DFT results

Formula & Case & Theory & Remark & Result \\
\hline
In-doped wurtzite AlN with In on 8.33% of cation sites, confined to alternate (0001) planes & stress-free conditions, Al$_{44}$In$_{4}$N$_{48}$ computational cell, 48 formula units reversing polarization by the lowest-barrier unconstrained path located & r²SCAN+rVV10 & - & cell volume per cation at the saddle point 21.92 Å^3; c/a ratio in the transition-state geometry 1.620; calculated E$_{g}$ (at the transition state) 3.68 eV \\
wurtzite AlN with Mg on 33.3% of the cation sites and Ta on 16.7% of the cation sites & stress-free, one quasi-random Al24Mg16Ta8N48 cell, lowest unconstrained path found for polarization reversal in 48 formula units & r²SCAN+rVV10 & the saddle is unconfirmed & cell volume per cation at the saddle point 22.60 Å^3; c/a ratio in the transition-state geometry 1.397; calculated E$_{g}$ (at the transition state) 1.84 eV \\
P42/nmc-phase ZrO$_{2}$ whose cation sites are 6.25% La and whose O sites are 1.56% vacant, the vacancies compensating the dopant & in-plane lattice fixed to the polar phase's (001) plane at -1% biaxial strain, most stable orientation of this phase, one Zr$_{30}$La$_{2}$O$_{63}$ special quasirandom structure & r²SCAN+rVV10 & - & unit-cell volume per cation site 33.96 Å^3; average biaxial film stress σ$_{f}$ (compressive negative) -3.0 GPa \\
zinc blende GaN with Zr on 12.5% of the cation sites and compensating vacancies on 4.17% of the cation sites & stress-free, one quasi-random Ga40Zr6N48 cell & r²SCAN+rVV10 & - & unit-cell volume per cation site 23.34 Å^3 \\
ZrO$_{2}$, tetragonal, S.G. P42/nmc & pinned to the (001) surface mesh of the polar phase at +1% biaxial strain, own lowest-energy film orientation & r²SCAN+rVV10 & - & unit-cell volume per cation site 34.40 Å^3; average biaxial film stress σ$_{f}$ (compressive negative) 4.9 GPa \\
P42/nmc HfO$_{2}$ containing 12.5 cation% Gd, 6.25 cation% Ce and compensating vacancies on 3.12% of O sites & zero pressure, one Hf$_{26}$Gd$_{4}$Ce$_{2}$O$_{62}$ SQS & r²SCAN+rVV10 & the tetragonal cell is distorted, and is tetragonal only on average & unit-cell volume per cation site 34.20 Å^3 \\
wurtzite AlN co-doped with Ca (8.33% of cation sites) and Si (8.33% of cation sites) & (0001) film, ε$_{xx}$ = ε$_{yy}$ = -2%, single SQS cell (Al$_{40}$Ca$_{4}$Si$_{4}$N$_{48}$) & r²SCAN+rVV10 & - & unit-cell volume per cation site 20.92 Å^3; axial ratio c/a 1.657; mean u parameter 0.3758; average biaxial film stress σ$_{f}$ (compressive negative) -8.9 GPa \\
HfO$_{2}$ (polar orthorhombic, No. 29) doped with Y on 12.5% of cation sites and F on 6.25% of anion sites & no applied stress, one quasirandom Hf$_{28}$Y$_{4}$O$_{60}$F$_{4}$ supercell, single-domain homogeneous reversal, Pbcm-mediated, O crossing from one side of the cation planes to the other & r²SCAN+rVV10 & - & cell volume per cation at the saddle point 33.32 Å^3; calculated E$_{g}$ (at the transition state) 4.69 eV \\
HfO$_{2}$:Mg (Pca2₁, 6.25% cation-site substitution, 3.12% of O sites vacant for charge balance) & fully relaxed, one Hf$_{30}$Mg$_{2}$O$_{62}$ SQS, uniform switching through the tetragonal P4_2/nmc structure & r²SCAN+rVV10 & the tetragonal structure is distorted & cell volume per cation at the saddle point 33.03 Å^3; calculated E$_{g}$ (at the transition state) 4.72 eV \\
polar Pca2₁ phase of ZrO$_{2}$ with 3.12 cat.% Te & fully relaxed at zero stress, one Zr$_{31}$TeO$_{64}$ special quasirandom structure, uniform switching path that exchanges the polar and spacer layers & r²SCAN+rVV10 & the band's highest image may be no saddle; another path to the same state is lower & cell volume per cation at the saddle point 36.94 Å^3; calculated E$_{g}$ (at the transition state) 3.41 eV \\
antipolar orthorhombic (Pbca) HfO2 & clamped to the polar phase's (111) plane at 0% biaxial strain, in its own lowest orientation & r²SCAN+rVV10 & - & unit-cell volume per cation site 32.97 Å^3; average biaxial film stress σ$_{f}$ (compressive negative) 1.0 GPa \\
P42/nmc-phase ZrO$_{2}$ whose cation sites are 3.12% Zn and whose O sites are 1.56% vacant, the vacancies compensating the dopant & in-plane lattice fixed to the polar phase's (111) plane at +2% biaxial strain, most stable orientation of this phase, one Zr$_{31}$ZnO$_{63}$ special quasirandom structure & r²SCAN+rVV10 & the tetragonal cell is distorted, and is tetragonal only on average & unit-cell volume per cation site 34.19 Å^3; average biaxial film stress σ$_{f}$ (compressive negative) 2.5 GPa \\
tetragonal ZrO$_{2}$:Ti (P42/nmc, Ti at 12.5% of cations) & in-plane lattice fixed to the polar phase's (111) plane at 0% biaxial strain, most stable orientation of this phase, one Zr$_{28}$Ti$_{4}$O$_{64}$ special quasirandom structure & r²SCAN+rVV10 & the tetragonal cell is distorted, and is tetragonal only on average & unit-cell volume per cation site 33.54 Å^3; average biaxial film stress σ$_{f}$ (compressive negative) 0.3 GPa \\
ZrO$_{2}$:Y (Pca2₁, 6.25% cation-site substitution, 1.56% of O sites vacant for charge balance) & biaxially strained (+1%) (001) film, single Zr$_{30}$Y$_{2}$O$_{63}$ SQS, coherent polarization reversal, O-crossing path through Pbcm (cation planes traversed) & r²SCAN+rVV10 & - & cell volume per cation at the saddle point 33.77 Å^3; calculated E$_{g}$ (at the transition state) 3.51 eV \\
polar Pca2₁ phase of ZrO$_{2}$ with 6.25 cat.% Ti & in-plane lattice fixed to the polar phase's (111) plane at +2% biaxial strain, most stable orientation of this phase, one Zr$_{30}$Ti$_{2}$O$_{64}$ special quasirandom structure & r²SCAN+rVV10 & - & unit-cell volume per cation site 34.42 Å^3; average biaxial film stress σ$_{f}$ (compressive negative) 5.0 GPa \\
wurtzite AlN containing 16.7 at.% scandium relative to total cations & (0001) film, ε$_{xx}$ = ε$_{yy}$ = -3%, single SQS cell (Al$_{40}$Sc$_{8}$N$_{48}$) & r²SCAN+rVV10 & - & unit-cell volume per cation site 21.09 Å^3; axial ratio c/a 1.659; mean u parameter 0.3760; average biaxial film stress σ$_{f}$ (compressive negative) -13.1 GPa \\
wurtzite AlN with Zn on 18.8% of the cation sites and compensating vacancies on 6.25% of the N sites & stress-free, one quasi-random Al39Zn9N45 cell, uniform polarization reversal through the layered hexagonal structure & r²SCAN+rVV10 & - & cell volume per cation at the saddle point 20.30 Å^3; c/a ratio in the transition-state geometry 1.297; calculated E$_{g}$ (at the transition state) 0.84 eV \\
HfO$_{2}$:Y (Pca2₁, 6.25% cation-site substitution, 1.56% of O sites vacant for charge balance) & zero pressure, single Hf$_{30}$Y$_{2}$O$_{63}$ SQS realization, lowest switching path found with all atoms free to move independently, 32 f.u. & r²SCAN+rVV10 & - & cell volume per cation at the saddle point 33.21 Å^3; calculated E$_{g}$ (at the transition state) 3.79 eV \\
polar orthorhombic (Pca21) Hf0.5Zr0.5O2 with Ga on 6.25% of the cation sites and compensating vacancies on 1.56% of the O sites & (111) film at 0% biaxial strain, one quasi-random Hf15Zr15Ga2O63 cell & r²SCAN+rVV10 & - & unit-cell volume per cation site 33.32 Å^3; mean polar off-site displacement of the anion sublattice from fluorite 0.247 Å; average biaxial film stress σ$_{f}$ (compressive negative) -0.2 GPa \\
wurtzite Al$_{0.75}$Sc$_{0.25}$N containing 50 at.% gallium relative to total cations & zero pressure, single Ga$_{24}$Sc$_{12}$Al$_{12}$N$_{48}$ SQS realization, lowest switching path found with all atoms free to move independently, 48 f.u. & r²SCAN+rVV10 & - & cell volume per cation at the saddle point 23.85 Å^3; c/a ratio in the transition-state geometry 1.575; calculated E$_{g}$ (at the transition state) 2.90 eV \\
polar Pca2₁ phase of Hf$_{0.5}$Zr$_{0.5}$O$_{2}$ with 6.25 cat.% Ti & (001) film, ε$_{xx}$ = ε$_{yy}$ = 0%, single SQS cell (Hf$_{15}$Zr$_{15}$Ti$_{2}$O$_{64}$) & r²SCAN+rVV10 & - & unit-cell volume per cation site 33.21 Å^3; mean polar off-site displacement of the anion sublattice from fluorite 0.282 Å; average biaxial film stress σ$_{f}$ (compressive negative) 0.0 GPa \\
HfO$_{2}$:Al (Pca2₁, 6.25% cation-site substitution, 1.56% of O sites vacant for charge balance) & (001) film, ε$_{xx}$ = ε$_{yy}$ = +1%, single SQS cell (Hf$_{30}$Al$_{2}$O$_{63}$) & r²SCAN+rVV10 & - & unit-cell volume per cation site 33.32 Å^3; mean polar off-site displacement of the anion sublattice from fluorite 0.230 Å; average biaxial film stress σ$_{f}$ (compressive negative) 4.2 GPa \\
polar Pca2₁ phase of ZrO$_{2}$ with 3.12 cat.% Sn & zero pressure, one Zr$_{31}$SnO$_{64}$ SQS & r²SCAN+rVV10 & - & unit-cell volume per cation site 33.89 Å^3; mean polar off-site displacement of the anion sublattice from fluorite 0.285 Å \\
polar orthorhombic (Pca21) Hf0.5Zr0.5O2 with Sc on 6.25% of the cation sites and compensating vacancies on 1.56% of the O sites & (111) film at +3% biaxial strain, one quasi-random Hf15Zr15Sc2O63 cell & r²SCAN+rVV10 & - & unit-cell volume per cation site 34.60 Å^3; mean polar off-site displacement of the anion sublattice from fluorite 0.224 Å; average biaxial film stress σ$_{f}$ (compressive negative) 8.3 GPa \\
t-phase (P42/nmc) Hf$_{0.5}$Zr$_{0.5}$O$_{2}$ with Ca dopants on 3.12% of cation sites and both compensating (1.56%) and uncompensated (1.56%) vacancies on the O sublattice & zero pressure, one Zr$_{16}$Hf$_{15}$CaO$_{62}$ SQS & r²SCAN+rVV10 & - & unit-cell volume per cation site 33.28 Å^3 \\
tetragonal (P42/nmc) Hf0.5Zr0.5O2 with Ca on 3.12% of the cation sites and compensating vacancies on 1.56% of the O sites & clamped to the polar phase's (001) plane at -1% biaxial strain, in its own lowest orientation, one quasi-random Zr16Hf15CaO63 cell & r²SCAN+rVV10 & - & unit-cell volume per cation site 33.07 Å^3; average biaxial film stress σ$_{f}$ (compressive negative) -3.2 GPa \\
P42/nmc-phase HfO$_{2}$ whose cation sites are 3.12% Ca and whose O sites are 1.56% vacant, the vacancies compensating the dopant & in-plane lattice fixed to the polar phase's (001) plane at -2% biaxial strain, most stable orientation of this phase, one Hf$_{31}$CaO$_{63}$ special quasirandom structure & r²SCAN+rVV10 & - & unit-cell volume per cation site 32.19 Å^3; average biaxial film stress σ$_{f}$ (compressive negative) -8.9 GPa \\
wurtzite GaN with 4.17% Be on the cation sublattice and 4.17% O on the anion sublattice & zero stress, single Ga$_{46}$Be$_{2}$N$_{46}$O$_{2}$ SQS, homogeneous polarization switching via the nonpolar h-BN-like phase & r²SCAN+rVV10 & - & cell volume per cation at the saddle point 22.05 Å^3; c/a ratio in the transition-state geometry 1.446; calculated E$_{g}$ (at the transition state) 1.91 eV \\
ZrO$_{2}$ in the polar orthorhombic Pca2_1 structure doped with Ge at 3.12% of cation sites and containing uncompensated O vacancies at 1.56% of O sites & no applied stress, one quasirandom Zr$_{31}$GeO$_{63}$ supercell, single-domain homogeneous reversal, Pbcm-mediated, O crossing from one side of the cation planes to the other & r²SCAN+rVV10 & - & cell volume per cation at the saddle point 33.17 Å^3; calculated E$_{g}$ (at the transition state) 3.04 eV \\
wurtzite AlN co-doped with B (8.33% of cation sites) and Lu (8.33% of cation sites) & zero pressure, single Al$_{40}$B$_{4}$Lu$_{4}$N$_{48}$ SQS realization, lowest switching path found with all atoms free to move independently, 48 f.u. & r²SCAN+rVV10 & - & cell volume per cation at the saddle point 21.35 Å^3; c/a ratio in the transition-state geometry 1.607; calculated E$_{g}$ (at the transition state) 3.71 eV \\
wurtzite ZnO containing 33.3 at.% magnesium relative to total cations & (0001) layer, +1% biaxial strain, one quasi-random Zn$_{32}$Mg$_{16}$O$_{48}$ structure, lowest polarization-inversion path found with no constraint on the path, 48 formula units & r²SCAN+rVV10 & - & cell volume per cation at the saddle point 23.89 Å^3; c/a ratio in the transition-state geometry 1.576; calculated E$_{g}$ (at the transition state) 2.03 eV \\
Pca2_1 Hf$_{0.5}$Zr$_{0.5}$O$_{2}$:(Y,Ge) with 6.25% Y and 3.12% Ge on the cation sublattice and 1.56% charge-compensating V_O on the O sublattice & zero pressure, single Zr$_{15}$Hf$_{14}$Y$_{2}$GeO$_{63}$ SQS realization, lowest switching path found with all atoms free to move independently, 32 f.u. & r²SCAN+rVV10 & - & cell volume per cation at the saddle point 33.89 Å^3; calculated E$_{g}$ (at the transition state) 4.17 eV \\